First-principles data

At the r²SCAN+rVV10 level, NaScO₂(101̄4) (R3̄m) deposited on MnTe(101̄0) (P6₃/mmc) shows a work per unit area to separate the interface into two free surfaces of 0.26 J/m2, a shortest interfacial contact distance of 3.37 Å and a dipole-induced potential shift at the interface of -0.02 eV.
According to r²SCAN with HSE06 band edges, a V₃Ge contact on GaN(101̄0) (remark: this method failed its lab check) has an electron Schottky barrier of 0.62 eV and a hole Schottky barrier of 2.53 eV.
At the a dielectric-dependent hybrid + spin-orbit coupling level, the LaScO₃/YLuO₃ heterojunction (substrate: LaScO₃(001)) shows a ΔE_v (first layer relative to the second layer) of -0.358 eV, a calculated E_g(first layer) of 6.168 eV and a calculated E_g(second layer) of 6.366 eV.
At the HSE06 + spin-orbit coupling level, the In₀.₁₂₅Ga₀.₈₇₅As₀.₄₃₇₅P₀.₅₆₂₅/Cd₀.₆₂₅Zn₀.₃₇₅S heterojunction (substrate: GaAs(110)) (remark: this method failed a lab check: barrier for electrons) shows a ΔE_c (second layer relative to the first layer) of -0.430 eV.